[DFT-LDA] orthorhombic Hg4CdSe3STe in C2221, No. 20 (remark: doubtful: it includes the strain energy of another functional's geometry): energy of mixing from CdHg4Se4Te and CdHg4S4Te in the I-4m2 structure = 4.644 meV/atom